| Crystal | Symmetry | System | Method | Volume [Å³ per atom] |
|---|---|---|---|---|
| B19 PtNb | - | - | SG4 | 15.9 |
| Ga2AlZn3Y6 | Immm, #71 | uniaxially strained by +1.2% along [001] | DFT (r2SCAN) | 22.9 |
| MgZr3N | Pmmm | - | DFT (r2SCAN) | 19.1 |
| Al2Si2O7 | C2/m, #12 | - | vdW-DF-cx | 9.9 |